Formula, Symmetry, System, Theory, Remark, Result
gallium monoarsenide, -, "silicon–selenium defect pair (SiAs–SeAs), charge 0, Cs symmetry, local vibrational mode: the 2nd highest of 3", HSE06 at r2SCAN's lattice, -, "harmonic wavenumber (64-site cell, one k-point) 409 cm-1"
regular Ge-Ge bond with added 2 F near the interface of nitrided GeO2 on Ge(001), -, "in the germanium, 1.1 Å away from interface 2", HISS, one site in one model; its rebonding leaves an atom further out short of a bond; includes a wider rearrangement of the stack; not checked against measurements, binding energy (positive if bound) relative to 2 free F atoms (charge +1 before and after) 7.11 eV
rearranged form of amorphous Si3N4 with F and NH, -, "one impact of a neutral 50 eV Ar atom, incident at 75° from the normal, on a line that passes 0.80 Å from H 0.7 Å above the top and 1.53 Å from N at the top, slab at 0 K, depths below the host's highest atom, negative above it", r2SCAN molecular dynamics, "one trajectory, not a mean; a learned potential made the glass", gain in potential energy (at 0.8 fs) -0.03 eV; gain in potential energy (at 5 fs) 0.05 eV; gain in potential energy (at 9.2 fs) 0.82 eV; gain in potential energy (at 13.5 fs) 3.69 eV; gain in potential energy (at 18.2 fs) 6.63 eV; gain in potential energy (at 22.9 fs) 8.20 eV
4H-carborundum, -, "scandium–boron defect pair (ScSi–BC), 4H polytype, charge -1, spin 1/2, on the hexagonal site of C and the quasi-cubic site of Si, about Cs symmetry, nucleus: C with 4 Si at 1.86 to 1.90 Å, 2.82 Å from the atom with the most spin, mean of 2 alike", HSE06, -, isotropic ¹³C hyperfine coupling a 25.4 MHz; axial ¹³C hyperfine coupling b (A∥ = a + 2b) 4.35 MHz; net spin on the atom (in its Voronoi cell) 0.044 electrons; net s spin on the atom (in its PAW sphere) 0.004 electrons; net p spin on the atom (in its PAW sphere) 0.022 electrons
molybdenum mononitride, Pnma, "vanadium impurity atoms dissolved, chemical-potential range limited by precipitation of the pure elements or by vacancies forming spontaneously, without other compounds as competing phases", optB86b-vdW on r2SCAN geometries, "not checked against measurements; the perfect host can distort, which makes this less sure; this route is in doubt", "equilibrium activation energy of diffusion as an interstitial, from its most stable site (Mo-rich) 8.84 eV; equilibrium activation energy of diffusion as an interstitial, from its most stable site (N-rich) 9.92 eV"
gas-phase conversion of W(CH3O)2F4 to W(CH3O)3F3 via protonolysis by CH3OH with release of HF, -, -, PBE0-D3(BJ)//ωB97X-D3(BJ), the same calculation in ωB97M-V missed its lab check on activation energies, "activation enthalpy at 298 K (from separated reactants, singlet path) 49.3 kJ/mol"
a-GaZnO (Ga:Zn = 1:2), -, "O atom (bonded to 2 Ga and 1 Zn; 3.42 Å from the defect) at an O vacancy (charge +2; the missing O was bonded to 3 Zn; nearest metals Zn at 1.8 Å, Zn at 1.9 Å, Ga at 3.0 Å, Ga at 3.1 Å and Ga at 3.2 Å)", LAK on r2SCAN geometries, such values missed their lab check; a learned potential made the glass; includes a lasting rearrangement of the glass, quadrupole coupling C_Q of ¹⁷O 4.78 MHz
sinoite (disilicon dinitride oxide), -, "silicon–oxygen divacancy (VSi–VO), charge-state-specific ground-state geometry", HSE06, the spin is unsure; the supercell may bias an open shell's anisotropy; not checked against measurements, transition level above the valence band top at a hydrostatic volume change of -1.5% (0/-1) 2.341 eV; transition level above the valence band top at a hydrostatic volume change of +1.5% (0/-1) 2.247 eV; transition level above the valence band top at -2% biaxial strain in the (001) plane (0/-1) 2.538 eV; transition level above the valence band top at +2% biaxial strain in the (001) plane (0/-1) 2.127 eV; transition level above the valence band top at -1% strain under uniaxial stress along [100] (0/-1) 2.305 eV; transition level above the valence band top at +1% strain under uniaxial stress along [100] (0/-1) 2.275 eV
copper, Fm-3m, "substitutional-interstitial V-C pair (V on the Cu site), supercell of 108 sites, pair distance 1.83 Å, 4 shared host neighbours, C with 5 neighbouring Cu", PBEsol on rescaled r2SCAN geometries, not checked against measurements, binding energy (positive if they attract) 1.157 eV
vanadium aluminium carbide, P6_3/mmc, "zinc diffusing by the vacancy mechanism, on the Al sublattice, in a pair with one Al vacancy", r2SCAN, -, magnetic moment of Zn (at the transition state) 0 μB; relaxation volume (at the transition state) 0.9 Å³; shortest Zn-V distance (at the transition state) 2.71 Å; shortest Zn-Al distance (at the transition state) 2.79 Å
gas-phase protolysis Cu(hfac)(cod) + HCl → Cu(cod)Cl + Hhfac, -, "Hhfac: hexafluoroacetylacetone (enol), cod: 1,5-cyclooctadiene, hfac: hexafluoroacetylacetonate", ωB97X-D3(BJ), -, reaction entropy at 298 K and 1 bar 52.3 J/(mol K); zero-point contribution to the reaction enthalpy 12.5 kJ/mol
quartz-type germanium(IV) oxide, -, "yttrium–nitrogen defect pair (YGe–NO), charge +1, spin 1/2, about C1 symmetry, nucleus: Ge with 4 O at 1.70 to 1.84 Å, 2.73 Å from the atom with the most spin", DD-PBE0 on HSE06 geometries, "a lower, rearranged state exists", quadrupole coupling eQVzz/h of ⁷³Ge -37.8 MHz; net spin on the atom (in its Voronoi cell) 0.001 electrons
gallium monophosphide, -, "gallium-site gold (AuGa), charge +1, spin 3/2, about Td symmetry, nucleus: Ga with 4 P at 2.36 Å, 7.7 Å from the atom with the most spin, mean of 12 alike", HSE06, the ground state is unsure; the isotropic part lacks core polarization, principal ⁶⁹Ga hyperfine value (smallest in size) 0.04 MHz; principal ⁶⁹Ga hyperfine value (middle in size) 0.05 MHz; principal ⁶⁹Ga hyperfine value (largest in size) 1.94 MHz
N on O's site with added H near the interface of amorphous SiO2 on amorphous InGaZnO4, -, 6.3 Å into the amorphous InGaZnO4 from interface 2, r2SCAN, one site in one model; includes a wider rearrangement of the stack; not checked against measurements, binding energy (positive if bound) relative to a free H atom (charge +1 before and after) 3.69 eV
bare Ir(111), -, "C atom (in C5H7O2; bonded to 3 H and C; one of 2 alike) of the adsorbed product of the step Cu(acac)2 → Cu(acac)* + acac*, coverage 0.98 per nm²", RPBE ΔSCF on r2SCAN+rVV10 geometries, "its lab check passed, but had no case like this; the product may have lower forms", "core-level C 1s binding energy (from the Fermi level, calibrated to one measured line) 284.80 eV"
ZrSiO4, I41/amd, "F on O's site next to a vacancy of O, charge -2, spin 1/2, about Cs symmetry, nucleus: Si with 2 O at 1.73 Å and 1 Zr at 2.52 Å, 2.52 Å from the atom with the most spin", HSE06, the isotropic part lacks core polarization, isotropic ²⁹Si hyperfine coupling a 82.5 MHz; axial ²⁹Si hyperfine coupling b (A∥ = a + 2b) -13.7 MHz
polar orthorhombic (Pca21) HfO2 with Sr on 6.25% of the cation sites and Mo on 6.25% of the cation sites, -, "fully relaxed, single Hf28Sr2Mo2O64 SQS", r2SCAN+rVV10, -, effective coordination number of O 3.2; mean bond length of O 2.113 Å
"aqueous Sn(OH)3-OSn(OH)3 + H2O2 reaction (Sn–O cleaved, etchant O–O bond preserved, SnO2 cluster model)", -, "explicit solvation by 3 further H2O, 1 mol dm⁻³ etchant, mechanism in which the metal first coordinates the new ligand", ωB97M-V/C-PCM//B3LYP-D4, "this method missed its lab check; no saddle was found, so a constrained structure stands in for it; includes the metal's uptake of water; the metal may hold too few waters; forms with a further bridge, which can be much lower, were left out", "Gibbs energy of the first transition state relative to the separated reactants (Sn-O forms, 25 °C) -62.5 kJ/mol"
aluminium nitride, -, "aluminum-site molybdenum (MoAl), charge +2, spin 1/2, about Cs symmetry, nucleus: N with 1 Mo at 1.95 Å and 3 Al at 1.96 Å, 1.95 Å from the atom with the most spin", HSE06, -, isotropic ¹⁴N hyperfine coupling a -2.00 MHz; axial ¹⁴N hyperfine coupling b (A∥ = a + 2b) 3.26 MHz; quadrupole coupling eQVzz/h of ¹⁴N -0.82 MHz; field-gradient asymmetry η 0.20; net spin on the atom (in its Voronoi cell) 0.053 electrons; net p spin on the atom (in its PAW sphere) 0.020 electrons
baddeleyite-type hafnium(IV) oxide, -, "zirconium–indium defect pair (ZrHf–InHf), charge +1, spin 1, about C1 symmetry, nucleus: O with 2 Hf at 2.07 to 2.11 Å and 1 O at 2.32 Å, 2.98 Å from the atom with the most spin", HSE06, -, principal ¹⁷O hyperfine value (smallest in size) 22.8 MHz; principal ¹⁷O hyperfine value (middle in size) 24.3 MHz; principal ¹⁷O hyperfine value (largest in size) -120 MHz; core-polarization part of the isotropic ¹⁷O hyperfine coupling 41.2 MHz
bare β-Ga2O3(010), -, "surface Ga atom (bonded to 5 O; 1.7 Å below the adsorbate-free surface's top heavy atom) beside reacted SiHMe3 (split into C3H9Si (on O) and H (on Ga)), coverage 0.73 per nm²", r2SCAN+rVV10, "the surface is metastable, as it has a lower form; other products may be lower", shortest bond length Ga-O 1.86 Å; longest bond length Ga-O 2.10 Å
amorphous In-Ga-Zn oxide (In:Ga:Zn = 2:1:3), -, "In atom (bonded to 6 O; 3.85 Å from the defect) at an O vacancy (charge +2; the missing O was bonded to 2 In and 1 Zn; nearest metals In at 2.3 Å, In at 2.5 Å, Zn at 2.8 Å, Ga at 2.9 Å and Ga at 3.0 Å)", r2SCAN, "such values missed their lab check, which had only other elements; a learned potential made the glass", quadrupole coupling C_Q of ¹¹⁵In -132 MHz; field-gradient asymmetry η 0.77
Ti–N bond cleavage in TiF3-NH2 (a cluster model of an oxidized titanium nitride surface) by HF in aqueous solution, -, "explicit solvation by 3 further H2O, 1 mol dm⁻³ etchant, mechanism in which the metal first coordinates the new ligand", ωB97M-V/SMD//B3LYP-D4, "this method missed its lab check; the metal has fewer neighbors than in many solids, so may react far more easily than its film; the metal may hold too few waters; ωB97M-V's barriers on metals are below measured ones", gas-phase electronic part of the Gibbs energy barrier at 25 °C 38.9 kJ/mol; continuum solvation part of the Gibbs energy barrier at 25 °C 28.6 kJ/mol; zero-point part of the Gibbs energy barrier at 25 °C -2.9 kJ/mol; thermal enthalpy part of the Gibbs energy barrier at 25 °C -0.1 kJ/mol; entropic (-TΔS) part of the Gibbs energy barrier at 25 °C -0.9 kJ/mol
molybdenite (moly disulfide), P6_3/mmc, "molybdenum-site titanium (TiMo), total magnetic moment 0 μB for q = 0 and 1 μB for q = -1", DD-r2SCAN, such values missed their lab check, vertical emission energy if radiative (electron capture at charge 0) 1.17 eV; vertical photoionization energy (electron release from charge -1) 1.19 eV; vertical emission energy if radiative (hole capture at charge -1) 0.18 eV; vertical photoionization energy (hole release from charge 0) 0.19 eV